Relaxed structures from a DFT study of interstitial Mn in BiSbTe3 (P2/m)

They can include metastable forms and reference structures, such as a clean host or a free molecule. Learned potentials proposed many of the starting structures, and made any amorphous part.

A periodic cell (Bi10MnSb10Te30, charge +3, atomic moments summing to 2.7 μB), relaxed in r2SCAN+rVV10:
51
Lattice="-7.5259 8.6777 0.0044 5.0161 4.3389 10.3884 2.5098 8.6777 -10.3928" pbc="T T T"
Sb 1.238 10.874 -8.353
Bi -2.493 13.078 -8.311
Te 0.072 8.671 -6.678
Te 0.107 12.997 -6.668
Te 3.701 10.85 -6.605
Te -3.816 15.19 -6.601
Te -1.153 6.502 -3.815
Te -1.162 10.839 -3.812
Te -5.09 13.036 -3.752
Te -1.189 15.159 -3.805
Te 2.476 8.688 -3.738
Te 2.438 13.043 -3.717
Sb 1.312 6.476 -2.068
Bi -2.436 8.632 -2.069
Sb -6.333 10.824 -2.07
Bi -2.49 12.952 -2.107
Sb 1.272 10.794 -2.038
Bi 5.004 13.062 -2.01
Sb 1.194 15.079 -2.047
Bi -2.489 17.275 -2.021
Te 0.018 13.018 -0.053
Te 0.01 0.02 0.005
Te 0.023 4.334 -0.014
Te -3.752 6.525 -0.01
Te 0.03 8.656 -0.033
Te -3.735 10.827 -0.014
Te 3.782 10.847 -0.01
Te -3.733 15.165 -0.019
Te 3.772 15.204 -0.008
Te 0.016 17.352 0.032
Sb -1.213 10.868 1.759
Bi 2.491 4.279 2.017
Sb -1.151 6.518 2.044
Bi 2.559 8.628 1.977
Bi -5.055 8.719 2.046
Sb 6.29 10.9 2.013
Bi 2.525 13.096 1.996
Sb -1.158 15.292 2.027
Te -2.374 12.894 3.639
Te -2.421 8.625 3.674
Te 5.124 8.65 3.687
Te 1.213 10.845 3.704
Te 1.242 6.488 3.76
Te 1.23 15.213 3.778
Mn -1.238 10.836 5.183
Te 3.811 6.525 6.605
Te -0.095 8.788 6.732
Te -3.684 10.843 6.664
Te -0.051 13.062 6.684
Bi 2.569 8.735 8.35
Sb -1.254 10.82 8.609

A periodic cell (Bi10MnSb10Te30, charge +3, atomic moments summing to 3.9 μB), relaxed in r2SCAN+rVV10:
51
Lattice="-7.5259 8.6777 0.0044 5.0161 4.3389 10.3884 2.5098 8.6777 -10.3928" pbc="T T T"
Sb 1.243 10.876 -8.345
Bi -2.496 13.064 -8.327
Te 0.077 8.676 -6.682
Te 0.116 13.029 -6.678
Te 3.706 10.844 -6.607
Te -3.8 15.202 -6.614
Te -1.16 6.506 -3.808
Te -1.173 10.829 -3.802
Te -1.206 15.172 -3.798
Te 2.469 8.675 -3.738
Te -5.098 13.001 -3.732
Te 2.432 13.029 -3.722
Sb 1.305 6.476 -2.07
Bi -2.482 12.965 -2.092
Bi -2.397 8.641 -2.041
Sb 1.298 10.809 -2.05
Sb -6.347 10.865 -2.013
Bi 4.998 13.067 -2.024
Sb 1.184 15.11 -2.007
Bi -2.488 17.279 -2.01
Te 0.031 13.043 -0.059
Te -0.012 0.025 0.011
Te 0.021 4.336 -0.011
Te -3.728 6.526 0.014
Te 0.05 8.649 -0.039
Te -3.758 10.828 -0.035
Te 3.784 10.845 -0.015
Te -3.734 15.165 -0.008
Te 3.774 15.203 -0.02
Te 0.005 17.324 0.033
Sb -1.231 10.815 1.759
Bi 2.485 4.29 2.019
Sb -1.14 6.483 1.996
Bi 2.565 8.624 1.994
Bi -5.094 8.714 2.015
Sb 6.267 10.88 2.021
Bi 2.527 13.091 1.981
Sb -1.142 15.256 1.981
Te -2.407 8.694 3.603
Te -2.388 12.936 3.618
Te 5.132 8.659 3.69
Te 1.215 10.846 3.683
Te 1.25 6.483 3.765
Te 1.245 15.2 3.774
Mn -1.238 10.839 5.179
Te 3.804 6.532 6.602
Te -0.082 8.754 6.75
Te -3.689 10.847 6.683
Te -0.07 12.99 6.761
Bi 2.57 8.725 8.347
Sb -1.242 10.872 8.605

A periodic cell (Bi10MnSb10Te30, charge +1, atomic moments summing to 3.9 μB), relaxed in r2SCAN+rVV10 with forces of up to 0.16 eV/Å left:
51
Lattice="-7.5259 8.6777 0.0044 5.0161 4.3389 10.3884 2.5098 8.6777 -10.3928" pbc="T T T"
Sb 1.269 10.855 -8.387
Bi -2.49 13.057 -8.349
Te 0.098 8.68 -6.722
Te 0.114 12.994 -6.705
Te 3.719 10.851 -6.646
Te -3.814 15.184 -6.637
Te -1.129 6.522 -3.773
Te -1.199 10.823 -3.776
Te -1.233 15.11 -3.769
Te 2.442 8.688 -3.707
Te -5.102 13.023 -3.695
Te 2.413 13.004 -3.704
Bi -2.519 12.954 -2.068
Bi 5.017 13.052 -2.056
Bi -2.474 17.302 -2.052
Sb 1.283 6.532 -1.961
Bi -2.444 8.643 -2.03
Sb 1.272 10.81 -2
Sb -6.282 10.881 -1.959
Sb 1.174 15.055 -1.96
Te 3.776 15.193 -0.052
Te 0 0.018 0
Te 0.016 4.338 -0.029
Te -3.751 6.507 -0.002
Te 0.015 8.669 -0.009
Te -3.76 10.824 0.017
Te 3.778 10.841 -0.027
Te 0.033 13.053 -0.045
Te -3.727 15.194 0.004
Te 0.01 17.337 0.01
Bi 2.552 13.107 1.936
Bi 2.472 4.314 1.98
Sb -1.18 6.517 2.014
Bi 2.552 8.645 1.965
Bi -5.068 8.691 1.987
Sb 6.291 10.873 1.982
Sb -1.15 15.288 1.969
Sb -1.213 10.925 2.08
Te 1.229 6.504 3.746
Te 5.132 8.675 3.665
Te -2.419 13.066 3.684
Te -2.529 8.472 3.754
Te 1.406 10.893 3.771
Te 1.247 15.198 3.754
Mn -1.156 10.692 4.865
Te 3.808 6.53 6.615
Te -3.669 10.839 6.624
Te -0.098 8.79 6.708
Te -0.082 12.992 6.729
Bi 2.559 8.721 8.293
Sb -1.238 10.867 8.508

A periodic cell (Bi10MnSb10Te30, charge +5, atomic moments summing to 2.6 μB), relaxed in r2SCAN+rVV10 with forces of up to 0.13 eV/Å left:
51
Lattice="-7.5259 8.6777 0.0044 5.0161 4.3389 10.3884 2.5098 8.6777 -10.3928" pbc="T T T"
Sb 1.244 10.767 -8.424
Bi -2.424 13.026 -8.312
Te 0.08 8.682 -6.691
Te 3.742 10.781 -6.662
Te 0.148 12.934 -6.695
Te -3.75 15.261 -6.644
Mn -2.462 17.368 -5.185
Te -1.148 6.52 -3.815
Te -1.169 10.886 -3.787
Te -1.234 15.254 -3.75
Te 2.562 8.687 -3.687
Te -5.132 12.982 -3.732
Te 2.368 13.091 -3.716
Te -1.264 19.462 -3.747
Bi -2.41 8.668 -2.076
Sb -6.283 10.727 -2.13
Bi -2.575 12.973 -2.056
Bi 4.919 13.037 -2.06
Sb 1.261 6.425 -1.999
Sb 1.188 10.944 -1.99
Sb 1.269 15.265 -2.005
Bi -2.506 17.355 -1.768
Te -3.756 6.487 -0.091
Te -3.742 10.88 -0.059
Te 0.014 4.412 0.004
Te 3.743 6.466 0.039
Te 0.004 8.675 -0.01
Te -0.007 12.935 -0.011
Te 7.461 13.003 -0.048
Te 3.762 15.188 -0.013
Te 0.07 17.366 0.035
Te 3.758 10.865 0.084
Bi -5.022 8.682 1.784
Sb 6.205 10.92 1.946
Sb -1.179 6.39 1.96
Sb -1.246 10.939 1.963
Bi 2.58 4.368 2.061
Bi 2.417 8.681 2.07
Bi 2.424 13.04 2.11
Sb -1.24 15.292 2.107
Te -2.554 8.67 3.685
Te 5.076 8.706 3.703
Te -2.39 13.043 3.721
Te 1.175 6.456 3.775
Te 1.155 10.838 3.794
Te 1.216 15.237 3.81
Te 3.799 6.451 6.566
Te -0.078 8.672 6.666
Te -0.049 12.984 6.666
Bi 2.602 8.663 8.272
Sb -1.178 10.77 8.42

A periodic cell (Bi10MnSb10Te30, charge +5, atomic moments summing to 3.9 μB), relaxed in r2SCAN+rVV10 with forces of up to 0.11 eV/Å left:
51
Lattice="-7.5259 8.6777 0.0044 5.0161 4.3389 10.3884 2.5098 8.6777 -10.3928" pbc="T T T"
Sb 1.222 10.79 -8.413
Bi -2.449 13.032 -8.319
Te 0.073 8.683 -6.681
Te 3.716 10.815 -6.656
Te 0.136 12.956 -6.687
Te -3.801 15.211 -6.633
Mn -2.485 17.357 -5.194
Te -1.153 6.52 -3.803
Te -1.173 10.871 -3.792
Te 2.556 8.689 -3.698
Te -5.121 12.995 -3.744
Te 2.38 13.071 -3.718
Te -1.201 15.212 -3.75
Sb -6.272 10.734 -2.163
Bi -2.426 8.67 -2.072
Bi -2.543 12.979 -2.067
Bi 4.957 13.014 -2.069
Sb 1.265 6.429 -1.997
Sb 1.204 10.926 -1.983
Sb 1.292 15.242 -2.006
Bi -2.482 17.351 -1.81
Te -3.759 6.482 -0.054
Te 0.011 4.425 0.017
Te 0.003 8.675 -0.008
Te -3.761 10.866 -0.037
Te 3.766 10.872 0.04
Te -0.005 12.926 -0.027
Te 7.468 13.002 -0.041
Te -3.76 15.162 0.024
Te 3.764 15.187 -0.013
Te 0.067 17.368 0.025
Bi -5.036 8.682 1.813
Sb -1.199 6.417 1.963
Sb -1.256 10.93 1.97
Sb 6.215 10.923 1.956
Bi 2.551 4.37 2.063
Bi 2.43 8.68 2.064
Bi 2.44 13.041 2.097
Sb -1.253 15.297 2.145
Te -2.547 8.663 3.692
Te 5.068 8.711 3.732
Te -2.394 13.039 3.736
Te 1.179 6.476 3.786
Te 1.156 10.835 3.789
Te 1.208 15.215 3.83
Te 3.809 6.476 6.543
Te -3.727 10.829 6.633
Te -0.046 12.982 6.64
Te -0.065 8.672 6.664
Bi 2.586 8.656 8.282
Sb -1.198 10.766 8.409

A periodic cell (Bi10MnSb10Te30, charge +2, atomic moments summing to 4.6 μB), relaxed in r2SCAN+rVV10:
51
Lattice="-7.5259 8.6777 0.0044 5.0161 4.3389 10.3884 2.5098 8.6777 -10.3928" pbc="T T T"
Sb 1.245 10.86 -8.364
Bi -2.489 13.072 -8.329
Te 0.08 8.667 -6.696
Te 0.12 13.026 -6.69
Te 3.71 10.853 -6.619
Te -3.791 15.21 -6.618
Te -1.16 6.496 -3.795
Te -1.18 10.821 -3.798
Te -1.211 15.164 -3.797
Te 2.468 8.683 -3.72
Te -5.105 13.003 -3.724
Te 2.429 13.034 -3.705
Bi -2.492 12.956 -2.09
Sb 1.304 6.49 -2.048
Bi -2.401 8.637 -2.045
Sb 1.289 10.822 -2.031
Sb -6.351 10.867 -2.01
Bi 4.998 13.073 -2.006
Sb 1.175 15.114 -2.007
Bi -2.489 17.279 -2.008
Te 0.031 13.041 -0.061
Te -0.011 0.031 0.019
Te 0.022 4.336 -0.01
Te -3.727 6.525 0.017
Te 0.045 8.645 -0.045
Te -3.761 10.829 -0.038
Te 3.783 10.846 -0.014
Te -3.731 15.165 -0.009
Te 3.769 15.205 -0.017
Te 0.005 17.327 0.035
Sb -1.223 10.827 1.751
Bi 2.488 4.284 2.005
Sb -1.137 6.483 1.995
Bi 2.565 8.618 1.974
Bi -5.09 8.717 2.018
Sb 6.277 10.868 2.003
Bi 2.529 13.091 1.98
Sb -1.136 15.253 1.983
Te -2.4 8.706 3.602
Te -2.386 12.939 3.613
Te 1.257 6.486 3.747
Te 5.134 8.656 3.673
Te 1.216 10.846 3.665
Te 1.248 15.205 3.77
Mn -1.237 10.84 5.179
Te 3.801 6.527 6.616
Te -3.687 10.848 6.699
Te -0.087 8.75 6.756
Te -0.078 12.98 6.761
Bi 2.567 8.728 8.362
Sb -1.248 10.864 8.615

A periodic cell (Bi10MnSb10Te30, charge +4, atomic moments summing to 1.9 μB), relaxed in r2SCAN+rVV10:
51
Lattice="-7.5259 8.6777 0.0044 5.0161 4.3389 10.3884 2.5098 8.6777 -10.3928" pbc="T T T"
Sb 1.221 10.78 -8.423
Bi -2.416 13.028 -8.313
Te 0.097 8.683 -6.688
Te 0.15 12.943 -6.683
Te 3.812 10.717 -6.624
Te -3.745 15.27 -6.642
Mn -2.49 17.358 -5.197
Te -1.154 6.518 -3.808
Te -1.172 10.897 -3.78
Te -1.297 15.315 -3.779
Te -1.268 19.445 -3.756
Te 2.58 8.689 -3.705
Te -5.137 12.984 -3.731
Te 2.366 13.08 -3.726
Bi -2.412 8.674 -2.071
Sb -6.29 10.72 -2.13
Bi -2.577 12.999 -2.077
Bi 4.922 13.021 -2.07
Sb 1.264 6.429 -1.994
Sb 1.204 10.939 -1.992
Sb 1.29 15.249 -1.994
Bi -2.487 17.357 -1.787
Te -3.755 6.463 -0.115
Te -3.739 10.891 -0.065
Te 7.469 13.012 -0.066
Te 0.012 4.426 0.001
Te 0.003 8.675 -0.007
Te -0.007 12.924 -0.012
Te 3.762 15.187 -0.01
Te 0.07 17.359 0.049
Te 3.744 6.461 0.05
Te 3.763 10.89 0.107
Bi -5.03 8.677 1.787
Sb 6.221 10.926 1.945
Sb -1.2 6.405 1.973
Sb -1.26 10.931 1.979
Bi 2.583 4.352 2.073
Bi 2.416 8.675 2.066
Bi 2.44 13.036 2.126
Sb -1.229 15.308 2.109
Te -2.572 8.663 3.701
Te 5.081 8.725 3.704
Te -2.38 13.05 3.722
Te 1.179 6.452 3.771
Te 1.161 10.837 3.792
Te 1.217 15.25 3.812
Te 3.801 6.442 6.562
Te -0.09 8.668 6.666
Te -0.058 12.967 6.659
Bi 2.582 8.661 8.254
Sb -1.199 10.764 8.417

A periodic cell (Bi10MnSb10Te30, charge +4, atomic moments summing to 4.6 μB), relaxed in r2SCAN+rVV10 with forces of up to 0.11 eV/Å left:
51
Lattice="-7.5259 8.6777 0.0044 5.0161 4.3389 10.3884 2.5098 8.6777 -10.3928" pbc="T T T"
Te 2.5 8.688 -10.391
Sb 1.244 10.883 -8.33
Bi -2.51 13.063 -8.31
Te 0.069 8.676 -6.676
Te 0.111 13.027 -6.671
Te 3.708 10.838 -6.593
Te -3.806 15.198 -6.599
Te -1.159 6.512 -3.823
Te -1.166 10.833 -3.817
Te -1.201 15.179 -3.811
Te 2.475 8.676 -3.748
Te -5.093 13 -3.742
Te 2.435 13.033 -3.736
Sb 1.305 6.468 -2.086
Sb 1.303 10.808 -2.063
Bi -2.469 12.965 -2.107
Bi -2.394 8.64 -2.046
Sb -6.346 10.858 -2.022
Bi 5 13.072 -2.028
Sb 1.192 15.116 -2.019
Bi -2.479 17.283 -2.014
Te 0.023 13.042 -0.054
Te 0.022 4.336 -0.011
Te -3.73 6.521 0.015
Te 0.052 8.666 -0.028
Te -3.759 10.833 -0.033
Te 3.783 10.845 -0.013
Te -3.735 15.168 -0.007
Te 3.774 15.2 -0.018
Te 0.011 17.326 0.029
Sb -1.234 10.824 1.758
Bi 2.483 4.291 2.027
Sb -1.141 6.49 2.003
Bi 2.562 8.62 2.001
Bi -5.094 8.714 2.023
Sb 6.264 10.884 2.035
Bi 2.515 13.086 1.986
Sb -1.154 15.251 1.996
Te -2.412 8.689 3.613
Te -2.396 12.954 3.628
Te 5.126 8.659 3.704
Te 1.205 10.838 3.696
Te 1.249 6.478 3.777
Te 1.24 15.189 3.784
Mn -1.238 10.84 5.18
Te 3.807 6.533 6.587
Te -0.077 8.733 6.737
Te -3.68 10.856 6.671
Te -0.06 12.998 6.748
Bi 2.572 8.723 8.34
Sb -1.235 10.866 8.603

A periodic cell (Bi10MnSb10Te30, charge +1, atomic moments summing to 3.9 μB), relaxed in r2SCAN+rVV10 with forces of up to 0.10 eV/Å left:
51
Lattice="-7.5259 8.6777 0.0044 5.0161 4.3389 10.3884 2.5098 8.6777 -10.3928" pbc="T T T"
Sb 1.215 10.812 -8.446
Bi -2.484 13.033 -8.34
Te 0.073 8.675 -6.711
Te 3.729 10.865 -6.653
Te 0.111 12.97 -6.722
Te -3.866 15.118 -6.577
Mn -2.442 17.296 -5.366
Te -1.194 6.512 -3.78
Te -1.208 10.85 -3.755
Te 2.472 8.69 -3.691
Te -5.12 12.987 -3.701
Te 2.394 13.061 -3.678
Te -1.236 15.225 -3.733
Sb 1.247 6.462 -2
Bi -2.474 8.658 -2.034
Sb -6.299 10.795 -2.049
Sb 1.199 10.902 -1.979
Bi -2.571 12.949 -2
Bi 5.008 13.016 -2.03
Sb 1.281 15.226 -2.003
Bi -2.5 17.353 -1.912
Te 0.022 4.362 0.005
Te -3.77 6.494 -0.019
Te 3.757 6.494 0.006
Te 0 8.671 -0.009
Te -3.742 10.865 -0.014
Te 3.766 10.868 0.026
Te -0.003 13.003 -0.023
Te 7.498 12.989 -0.014
Te 3.766 15.19 -0.013
Te 0.022 17.368 0.018
Sb -1.196 6.448 1.936
Sb -1.222 10.926 1.946
Sb 6.23 10.888 1.932
Bi 2.561 4.387 2.015
Bi -5.017 8.704 1.987
Bi 2.477 8.696 2.033
Sb -1.232 15.235 2.032
Bi 2.468 13.037 2.05
Te 1.201 6.497 3.743
Te -2.379 8.686 3.672
Te 5.083 8.658 3.676
Te -2.399 13.023 3.699
Te 1.209 10.858 3.76
Te 1.213 15.195 3.771
Te 3.812 6.491 6.61
Te -3.729 10.824 6.631
Te -0.052 8.687 6.695
Te -0.08 13.022 6.703
Bi 2.559 8.676 8.346
Sb -1.225 10.798 8.431

A periodic cell (Bi10MnSb10Te30, charge +1, atomic moments summing to 3.8 μB), relaxed in r2SCAN+rVV10 with forces of up to 0.12 eV/Å left:
51
Lattice="-7.5259 8.6777 0.0044 5.0161 4.3389 10.3884 2.5098 8.6777 -10.3928" pbc="T T T"
Sb 1.248 10.82 -8.47
Bi -2.524 13.088 -8.303
Te 0.09 8.672 -6.702
Te 3.62 10.877 -6.68
Te 0.1 13.003 -6.703
Te -3.8 15.251 -6.613
Te -1.762 19.636 -3.988
Te -1.242 10.867 -3.759
Te -1.167 15.327 -3.761
Te -1.206 6.513 -3.743
Te 2.352 8.676 -3.674
Te 2.383 13.04 -3.659
Te -5.094 13.061 -3.699
Sb -6.279 10.742 -2.085
Sb 1.246 6.52 -2.005
Bi -2.497 8.665 -2.01
Sb 1.176 10.835 -1.988
Bi -2.574 12.964 -1.958
Bi -2.606 17.412 -1.965
Bi 4.946 13.102 -1.935
Sb 1.253 15.134 -1.935
Te 0.047 4.326 0.048
Te 3.749 6.537 0.007
Te -0.002 8.699 0.013
Te -3.738 10.895 -0.043
Te 3.746 10.899 0.023
Te 0.013 13.071 -0.018
Te 3.732 15.218 0.001
Te 0.003 17.394 -0.009
Te -3.678 6.532 0.077
Sb -1.226 6.389 1.894
Bi -5.137 8.711 2.008
Sb 6.255 10.861 1.956
Sb -1.195 10.965 1.952
Sb -1.214 15.281 1.989
Bi 2.563 4.396 2.104
Bi 2.462 8.691 2.068
Bi 2.496 13.073 2.085
Te -2.413 8.752 3.514
Te 5.124 8.719 3.686
Te -2.384 13.065 3.713
Te 1.274 6.505 3.782
Te 1.201 10.879 3.773
Te 1.212 15.238 3.79
Mn -2.417 9.131 6.208
Te -0.088 12.998 6.635
Te 3.815 6.535 6.66
Te 0.148 8.528 6.665
Sb -1.22 10.669 8.196
Bi 2.695 8.713 8.51
Te -2.506 13.023 10.345

A periodic cell (Bi10MnSb10Te30, charge +2, atomic moments summing to 4.6 μB), relaxed in r2SCAN+rVV10 with forces of up to 0.15 eV/Å left:
51
Lattice="-7.5259 8.6777 0.0044 5.0161 4.3389 10.3884 2.5098 8.6777 -10.3928" pbc="T T T"
Bi -2.515 13.041 -8.572
Sb 1.319 10.799 -8.387
Te 0.123 8.651 -6.667
Te 0.015 13.044 -6.723
Te 3.709 10.863 -6.584
Te -3.802 15.171 -6.639
Mn -2.464 13.113 -5.195
Te -1.204 6.555 -3.733
Te 2.366 8.761 -3.656
Te -1.248 10.919 -3.686
Te 2.424 13.049 -3.666
Te -1.237 15.189 -3.668
Te -5.044 13.065 -3.601
Bi 5.072 13.006 -2.063
Bi -2.566 8.682 -2.009
Bi -2.593 17.392 -2.004
Sb 1.195 6.593 -1.932
Sb -6.301 10.81 -1.925
Sb 1.255 10.931 -1.943
Sb 1.319 15.161 -1.906
Bi -2.522 13.057 -1.756
Te -0.004 0.045 0.04
Te -0.007 4.371 0.034
Te -3.758 6.569 0
Te -0.02 8.7 0.035
Te 3.745 10.885 0.033
Te 3.784 15.181 -0.007
Te -0.058 17.371 -0.008
Te 3.736 6.572 0.08
Te -3.791 10.845 0.074
Te 0.037 13.062 0.082
Sb -1.242 6.616 1.99
Sb 6.219 10.821 1.979
Sb -1.317 15.264 2.009
Bi 2.448 4.386 2.096
Bi -4.976 8.73 2.08
Bi 2.431 8.743 2.125
Sb -1.24 10.929 2.087
Bi 2.555 13.061 2.096
Te -2.403 8.714 3.748
Te 5.081 8.713 3.736
Te -2.436 13.056 3.736
Te 1.166 6.541 3.82
Te 1.202 10.917 3.838
Te 1.226 15.27 3.758
Te 3.826 6.535 6.64
Te -3.734 10.829 6.629
Te -0.09 8.693 6.734
Te -0.122 13.036 6.718
Bi 2.558 8.697 8.362
Sb -1.283 10.818 8.372

A periodic cell (Bi10MnSb10Te30, charge +1, atomic moments summing to 3.9 μB), relaxed in r2SCAN+rVV10 with forces of up to 0.16 eV/Å left:
51
Lattice="-7.5259 8.6777 0.0044 5.0161 4.3389 10.3884 2.5098 8.6777 -10.3928" pbc="T T T"
Sb 1.273 10.852 -8.391
Bi -2.487 13.064 -8.343
Te 0.1 8.674 -6.719
Te 0.118 12.986 -6.71
Te 3.72 10.853 -6.634
Te -3.819 15.178 -6.631
Te -1.142 6.534 -3.769
Te -1.199 10.834 -3.77
Te -1.244 15.098 -3.754
Te 2.45 8.686 -3.702
Te -5.098 13.031 -3.686
Te 2.424 13.002 -3.7
Sb 1.281 6.531 -1.968
Bi -2.446 8.66 -2.02
Sb 1.275 10.811 -2.006
Sb -6.282 10.872 -1.97
Bi -2.516 12.956 -2.046
Bi 5.026 13.051 -2.037
Sb 1.186 15.065 -1.979
Bi -2.466 17.305 -2.043
Te 0.05 13.072 -0.055
Te 0.004 0.014 -0.004
Te 0.016 4.339 -0.017
Te -3.749 6.512 -0.002
Te 0.015 8.678 0.009
Te -3.754 10.824 0.04
Te 3.779 10.843 -0.023
Te -3.729 15.2 0.007
Te 3.78 15.194 -0.05
Te 0.019 17.341 0.003
Bi 2.556 13.114 1.945
Bi 2.479 4.321 2
Sb -1.178 6.504 1.991
Bi -5.06 8.691 2.012
Bi 2.54 8.651 1.981
Sb 6.293 10.869 1.975
Sb -1.206 10.953 2.002
Sb -1.145 15.296 1.964
Te 5.131 8.678 3.666
Te -2.396 13.057 3.68
Te 1.224 6.507 3.751
Te -2.561 8.391 3.788
Te 1.36 10.904 3.764
Te 1.249 15.207 3.756
Mn -1.233 10.592 4.77
Te 3.813 6.529 6.623
Te -3.663 10.841 6.622
Te -0.092 8.801 6.693
Te -0.07 13.02 6.737
Bi 2.564 8.732 8.302
Sb -1.236 10.877 8.486

A periodic cell (Bi10MnSb10Te30, charge +1, atomic moments summing to 4 μB), relaxed in r2SCAN+rVV10:
51
Lattice="-7.5259 8.6777 0.0044 5.0161 4.3389 10.3884 2.5098 8.6777 -10.3928" pbc="T T T"
Sb 1.345 10.9 -8.55
Bi -2.498 12.986 -8.403
Te 0.162 12.981 -6.782
Te 0.065 8.545 -6.691
Te -3.742 15.182 -6.653
Mn 1.33 10.759 -5.377
Te -1.172 6.458 -3.787
Te -1.161 15.202 -3.773
Te 2.468 8.794 -3.664
Te -1.131 10.842 -3.747
Te -5.064 13.027 -3.697
Te 2.488 13.019 -3.675
Bi 5.123 12.989 -2.051
Bi -2.404 17.409 -2.062
Sb 1.224 6.405 -2.007
Bi -2.434 8.615 -2.037
Sb -6.214 10.813 -2.012
Bi -2.476 13.065 -2.021
Sb 1.26 15.2 -1.999
Sb 1.302 10.862 -1.848
Te 0.065 4.355 -0.039
Te -3.685 6.512 -0.018
Te -7.469 8.668 -0.018
Te 0.062 8.668 -0.001
Te -3.705 10.846 -0.025
Te 3.821 10.863 -0.012
Te 0.046 13.041 -0.006
Te -3.713 15.2 -0.038
Te 3.818 15.168 -0.009
Te 0.06 17.358 -0.025
Bi 2.583 4.43 1.955
Sb -1.104 6.604 1.957
Bi -4.933 8.635 1.959
Bi 2.567 8.729 2.038
Sb -1.193 10.868 1.98
Sb 6.392 10.859 1.986
Bi 2.512 13.046 2
Sb -1.208 15.202 1.999
Te 1.32 2.201 3.7
Te 1.281 6.531 3.749
Te -2.36 8.658 3.662
Te 5.166 8.653 3.668
Te 1.243 10.847 3.747
Te -2.378 13.006 3.671
Te 1.248 15.201 3.747
Te 3.869 6.498 6.598
Te -3.623 10.861 6.602
Te -0.034 8.702 6.682
Te -0.014 13.036 6.672
Bi 2.563 8.626 8.312
Sb -1.175 10.853 8.369

A periodic cell (Bi10MnSb10Te30, charge +1, atomic moments summing to 4 μB), relaxed in r2SCAN+rVV10:
51
Lattice="-7.5259 8.6777 0.0044 5.0161 4.3389 10.3884 2.5098 8.6777 -10.3928" pbc="T T T"
Sb 1.249 10.86 -8.381
Bi -2.49 13.066 -8.341
Te 0.085 8.657 -6.709
Te 0.104 13.002 -6.707
Te 3.706 10.852 -6.631
Te -3.804 15.197 -6.63
Te -1.157 6.498 -3.783
Te -1.17 10.836 -3.787
Te -1.196 15.154 -3.784
Te 2.465 8.693 -3.71
Te -5.086 13.028 -3.704
Te 2.431 13.04 -3.698
Bi -2.49 12.962 -2.076
Sb 1.3 6.492 -2.034
Bi -2.43 8.642 -2.04
Sb -6.327 10.847 -2.001
Sb 1.277 10.817 -2.013
Bi 4.998 13.066 -2.003
Sb 1.19 15.1 -1.999
Bi -2.482 17.279 -2.012
Te 0.005 0.025 0.007
Te 0.021 4.337 -0.011
Te -3.739 6.527 0
Te 0.03 8.65 -0.035
Te -3.747 10.826 -0.02
Te 3.784 10.846 -0.015
Te 0.019 13.025 -0.039
Te -3.726 15.177 -0.005
Te 3.764 15.189 -0.021
Te 0.017 17.342 0.012
Sb -1.214 10.85 1.781
Bi 2.482 4.29 2.002
Sb -1.162 6.505 1.984
Bi 2.563 8.624 1.969
Bi -5.059 8.713 2.015
Sb 6.289 10.873 1.982
Bi 2.522 13.089 1.984
Sb -1.15 15.265 1.972
Te -2.424 8.646 3.639
Te -2.388 12.927 3.612
Te 1.242 6.491 3.74
Te 5.133 8.648 3.662
Te 1.232 10.853 3.69
Te 1.234 15.215 3.759
Mn -1.236 10.841 5.179
Te 3.811 6.522 6.627
Te -3.704 10.84 6.677
Te -0.051 13.039 6.729
Te -0.085 8.764 6.755
Bi 2.571 8.723 8.365
Sb -1.258 10.841 8.585

A periodic cell (Bi10MnSb10Te30, charge +2, atomic moments summing to 4.6 μB), relaxed in r2SCAN+rVV10:
51
Lattice="-7.5259 8.6777 0.0044 5.0161 4.3389 10.3884 2.5098 8.6777 -10.3928" pbc="T T T"
Sb 1.231 10.788 -8.437
Bi -2.442 13.02 -8.344
Te 0.077 8.674 -6.693
Te 3.744 10.804 -6.68
Te 0.139 12.96 -6.709
Te -3.781 15.227 -6.681
Mn -2.49 17.359 -5.205
Te -1.177 6.505 -3.788
Te -1.196 10.864 -3.771
Te -5.129 13.003 -3.711
Te 2.384 13.068 -3.693
Te -1.23 15.229 -3.728
Te -1.229 19.483 -3.717
Te 2.496 8.688 -3.649
Bi -2.45 8.665 -2.065
Sb -6.291 10.787 -2.057
Bi 4.957 13.014 -2.052
Sb 1.242 6.443 -1.973
Sb 1.2 10.914 -1.969
Bi -2.557 12.989 -2.046
Sb 1.282 15.241 -1.973
Bi -2.508 17.363 -1.795
Te 7.482 12.998 -0.051
Te 0.014 4.35 0.002
Te -3.739 6.474 -0.049
Te 3.751 6.478 0.026
Te 0.002 8.676 -0.008
Te -3.744 10.874 -0.04
Te 3.744 10.883 0.037
Te -0.008 13.005 -0.013
Te 3.766 15.183 -0.01
Te 0.052 17.372 0.035
Bi -5.014 8.669 1.788
Bi 2.563 4.362 2.037
Sb -1.197 6.434 1.951
Sb -1.235 10.918 1.955
Sb 6.214 10.895 1.951
Sb -1.228 15.243 2.044
Bi 2.453 8.688 2.054
Bi 2.445 13.049 2.086
Te -2.489 8.668 3.634
Te 5.099 8.687 3.683
Te -2.39 13.032 3.703
Te 1.202 6.487 3.759
Te 1.179 10.846 3.777
Te 1.217 15.224 3.792
Te 3.803 6.465 6.586
Te -0.072 8.677 6.683
Te -0.077 13.005 6.689
Bi 2.579 8.644 8.294
Sb -1.196 10.796 8.421
